Computed values

crystal, space group, case, functional, remark, computed band gap [eV]
Zr3VSe8, R-3m, -, HSE06+D3(BJ), "doubtful: the run may have ended in a false, metastable or unconverged electronic or spin state", 0.00
(11-20) ScZr2Rh4Zn surface, R-3m, thickness t = 4.5 Å, DFT-HSE06, -, 0.00